scalar-relativistic PBE0 predicts that a pair of neutral W and Ir atoms in vacuum (most stable electronic state found, E = 0 for the dissociated atoms) (remark: not checked against measurements; lacks spin-orbit coupling, which matters here) has a V(r = 1.8 Å) of -1.195 eV and a V(r = 2 Å) of -3.882 eV.